Compound & Theory & Conduction band discontinuity ΔE$_{c}$ (positive if higher in the second layer) [eV] & Valence band discontinuity ΔE$_{v}$ (positive if higher in the first layer) [eV] & Calculated band gap E$_{g}$ of the first layer [eV] & Calculated band gap E$_{g}$ of the second layer [eV] \\
\hline
GaAs0.6875Sb0.3125/AlAs0.6875Sb0.3125 on In0.375Al0.625As(001) & HSE06 + SOC & 0.366 & 0.473 & 0.758 & 1.60 \\